Task: estimate the HSE06 hybrid DFT result for tetragonal HfZrGe2O8 in No. 119 (remark: doubtful: it includes the strain energy of another functional's geometry).
Answer: energy of mixing from ZrGeO4 and HfGeO4 in the I41/amd structure 0.424 meV/atom